Cu₂Bi₂CaO₄Se₂ [I4/mmm] by r2SCAN+rVV10 -> colour CIELAB (L*) 46, colour CIELAB (a*) -10, colour CIELAB (b*) -3, colour CIELAB (C*) 11
Co₂Lu₂O₇ [I4₁/a] by r2SCAN+U -> field gradient Vzz (Lu) -30.3 ×10²¹ V/m², field gradient's asymmetry (Lu) 0.13, quadrupole coupling size (Lu) 2553 MHz, highest NQR line (Lu) 546 MHz, field gradient Vzz (Co) 13.0 ×10²¹ V/m², field gradient's asymmetry (Co) 0.88